First-principles data

[r2SCAN+U] CrVO4 (P21): elastic constant C46 = 4.0 GPa